DFT results

crystal & symmetry & method & result \\
\hline
KLiICl & P3m1 & r2SCAN+rVV10 & electron mass (in the ab plane) 0.37 m_e; electron mass (along c) 0.50 m_e \\
C$_{18}$H$_{24}$Cl$_{2}$N$_{4}$O$_{2}$ & P-1, triclinic & r2SCAN+rVV10 & electron mass (at 5° from a) 2.5 m_e; electron mass (at 15° from c) 5.1 m_e \\
Cs1 Mo2 O11 P2 & P2$_{1}$/c, monoclinic & r2SCAN+U & electron mass (along c) 4.1 m_e; electron mass (along b) 47 m_e \\
Ce3 S8 Tl3 U1 & R-3m, rhombohedral & r2SCAN+rVV10 & electron mass (in the ab plane) 4.8 m_e; electron mass (along c) 35 m_e \\
Er3 Na3 Te8 Th1 & R-3m, rhombohedral & r2SCAN+rVV10 & electron mass (in the ab plane) 0.45 m_e; electron mass (along c) 0.72 m_e \\
As1 Cl1 Ra2 & R-3m, rhombohedral & r2SCAN+rVV10 & electron mass (in the ab plane) 0.49 m_e; electron mass (along c) 0.45 m_e \\
C2 Li2 & Immm, orthorhombic & DFT (r2SCAN) & electron mass (along b) 0.48 m_e; electron mass (along c) 0.52 m_e; electron mass (along a) 1.2 m_e \\
Li1 Nb3 O8 & P2$_{1}$/c, monoclinic & DFT (r2SCAN) & electron mass (at 11° from a) 2.6 m_e; electron mass (at 11° from the normal to the ab plane) 4.6 m_e; electron mass (along b) 14 m_e \\
Cl10 Cs3 O1 Re2 & I4/mmm, tetragonal & r2SCAN+rVV10 & electron mass (along c) 20 m_e \\
Ag1 Cl6 Cs1 Fe1 & C2, monoclinic & r2SCAN+U+rVV10 & electron mass (along b) 9.9 m_e; electron mass (along a) 24 m_e \\
Bi3 Br7 O1 & P3m1, trigonal & r2SCAN+rVV10 & electron mass (in the ab plane) 0.46 m_e; electron mass (along c) 19 m_e \\
FeC$_{6}$H$_{2}$O$_{4}$N$_{2}$·2H$_{2}$O & P-1, triclinic & r2SCAN+rVV10 & electron mass (at 11° from c) 0.49 m_e; electron mass (at 25° from [1−10]) 1.5 m_e; electron mass (at 15° from the normal to the ac plane) 2.9 m_e \\